Within DFT (PBEsol), a (130)-oriented surface of AgMgIn2V3O12 (C2/c, No. 15) is found to have a specific surface energy of 0.7 J/m^2.
A (105)-oriented surface of V3Tc2 (I4/mmm, No. 139) was studied in DFT (r2SCAN), where its specific surface energy equals 3.2 J/m^2.